Simulation summary

When the etch step F2(g) → 2 F (each on 1 C) (F2 breaking its F-F bond) on bare 2×1-reconstructed diamond(100) with symmetric dimers (simulation cell of 1.01 nm²) is calculated with r2SCAN+rVV10 (remark: r2SCAN+rVV10's magnetism here may be an artefact), the out-of-plane dipole change per cell with the reaction products still adsorbed (relative to the surface before reaction, positive outwards) is -0.18 e Å.
When the etch step (*N)(*O)2Si(NH2) + HF(g) → (*O)2SiF(NH2) + *NH (HF breaking the Si-N back bond, with a neighbouring group of the surface as the proton's relay) on amorphous Si2N2O with 1.7 NH2, 3.4 OH and 3.4 NH per nm² (at the Si that starts bonded to O at 1.63, O at 1.64, N at 1.71 and N at 1.72 Å, whose 1.72 Å bond breaks, 1.18 nm² cell) is calculated with r2SCAN+rVV10 (remark: its edge-sharing tetrahedra may be unusually reactive; one patch of a glass that a learned potential made; one site of one small amorphous model; the surface is metastable, as it has a lower form), the out-of-plane dipole change per cell with the reaction products still adsorbed (relative to the surface before reaction, positive outwards) is 0.09 e Å.